DFT results

Compound & Space group & Case & Functional & Result \\
\hline
Rb2MnI6 & Fm-3m, #225 & - & r2SCAN+rVV10 & largest spin moment on one atom 3.668 μB \\
diplatinum silicide (Pt2Si) & P31m, #157 & Pb_Si center (site 1 of 2), 1 in 9 & optB88-vdW & density of states within about 0.4 eV of the Fermi level 0.193 states/eV per atom \\